Computed values

cubic Al (Fm-3m), one helium atom captured by a single vacancy, 1 bar He, equilibrium vacancies, compound phases excluded by r2SCAN (remark: not checked against measurements) => log10 of the equilibrium concentration of dissolved He in atoms per host atom at 100 °C -32.2, log10 of the equilibrium concentration of dissolved He in atoms per host atom at 400 °C -20.5, log10 of the equilibrium concentration of dissolved He in atoms per host atom at 800 °C -15.0